DFT results

crystal & case & method & remark & result \\
\hline
freestanding (001)-oriented monoclinic Hf$_{0.5}$Zr$_{0.5}$O$_{2}$ (P21/c) thin film with a thickness of 6 cation layers & Hf and Zr in alternate planes, 2×1 cell, bare, doped with 2 In for Hf and 1 O vacancy per 53 Å² cell, dopants in the outermost cation layer at the face with the lower vacuum level before doping & r2SCAN+rVV10 & not checked against measurements & mean Δ bond vector, doped vs undoped, cation layer 1 from the face with the higher undoped vacuum level 0.00 Å; mean Δ bond vector, doped vs undoped, cation layer 2 from the face with the higher undoped vacuum level 0.01 Å; mean Δ bond vector, doped vs undoped, cation layer 3 from the face with the higher undoped vacuum level 0.01 Å; mean Δ bond vector, doped vs undoped, cation layer 4 from the face with the higher undoped vacuum level 0.04 Å; mean Δ bond vector, doped vs undoped, cation layer 5 from the face with the higher undoped vacuum level 0.11 Å; mean Δ bond vector, doped vs undoped, cation layer 6 from the face with the higher undoped vacuum level 0.61 Å \\
substrate-free HfO$_{2}$ film with a thickness of 6 cation layers, cut parallel to the (111) plane of the polar Pca21 crystal & polar axis c, with 1 × (OH⁻ added on the positive face and H⁺ added on the negative face), doped with 1 Al for Hf and 1 interstitial H per 45 Å² cell, dopants in the outermost cation layer at the polarization's positive face & r2SCAN+rVV10 & not checked against measurements & mean doping-induced bond-vector change in cation layer 1 from the positive polar face 0.38 Å; mean doping-induced bond-vector change in cation layer 2 from the positive polar face 0.08 Å; mean doping-induced bond-vector change in cation layer 3 from the positive polar face 0.02 Å; mean doping-induced bond-vector change in cation layer 4 from the positive polar face 0.01 Å; mean doping-induced bond-vector change in cation layer 5 from the positive polar face 0.00 Å; mean doping-induced bond-vector change in cation layer 6 from the positive polar face 0.00 Å \\
freestanding (001)-oriented monoclinic Hf$_{0.5}$Zr$_{0.5}$O$_{2}$ (P21/c) thin film with a thickness of 6 cation layers & Hf and Zr in alternate planes, 2×1 cell, bare, doped with 2 Y for Hf and 1 O vacancy per 53 Å² cell, dopants in the second cation layer at the face with the lower vacuum level before doping & r2SCAN+rVV10 & not checked against measurements & mean Δ bond vector, doped vs undoped, cation layer 1 from the face with the higher undoped vacuum level 0.04 Å; mean Δ bond vector, doped vs undoped, cation layer 2 from the face with the higher undoped vacuum level 0.05 Å; mean Δ bond vector, doped vs undoped, cation layer 3 from the face with the higher undoped vacuum level 0.08 Å; mean Δ bond vector, doped vs undoped, cation layer 4 from the face with the higher undoped vacuum level 0.20 Å; mean Δ bond vector, doped vs undoped, cation layer 5 from the face with the higher undoped vacuum level 0.59 Å; mean Δ bond vector, doped vs undoped, cation layer 6 from the face with the higher undoped vacuum level 0.78 Å \\
t-ZrO$_{2}$ (101) slab in vacuum (P42/nmc, 6 cation layers) & indexed on a 3.6 × 3.6 × 5.2 Å cell, bare, doped with 2 Sc for Zr and 1 O vacancy per 45 Å² cell, dopants in the second cation layer & r2SCAN+rVV10 & not checked against measurements; the doped film is only metastable & layer-resolved mean bond-vector change on doping, cation layer 1 from the dopant side 0.52 Å; layer-resolved mean bond-vector change on doping, cation layer 2 from the dopant side 0.30 Å; layer-resolved mean bond-vector change on doping, cation layer 3 from the dopant side 0.09 Å; layer-resolved mean bond-vector change on doping, cation layer 4 from the dopant side 0.02 Å; layer-resolved mean bond-vector change on doping, cation layer 5 from the dopant side 0.01 Å; layer-resolved mean bond-vector change on doping, cation layer 6 from the dopant side 0.03 Å \\